Simulation summary

We ran GGA-PBEsol on the (001) AuNi6Zn5 surface (P2/m) (film thickness 6.2 Å) (remark: doubtful: the cell's symmetry or starting geometry may have kept it from a lower structure) and found that its workfunction is 4.93 eV. We ran HSE on the (010) N6Sc5Zr surface (C2/m) (film thickness 4.8 Å) and found that its workfunction is 2.54 eV. We ran GGA-PBEsol on the (110) surface of PtCu4 (I4/mmm) (5.8 Å film) and found that its workfunction is 5.11 eV. When the (111) SbTi3 surface (Pm-3m) (film thickness 4.7 Å) is calculated with GGA-PBEsol, the workfunction is 4.18 eV. We ran HSE on the (100) Cu3Sn surface (I4/mmm) (film thickness 3.8 Å) (remark: doubtful) and found that its workfunction is 4.39 eV. We ran HSE on the (110) surface of Mg2NbIr (F-43m) (4.5 Å film) (remark: doubtful) and found that its workfunction is 3.91 eV. When a (110) film of AuCaLaPd (t ≈ 10 Å, outermost Au atoms replaced with Cu) is calculated with GGA-PBEsol, the workfunction is 2.69 eV. When the (110) surface of PtNiSb4 (P2/m) (9.5 Å film) is calculated with r²SCAN+rVV10, the workfunction is 4.73 eV.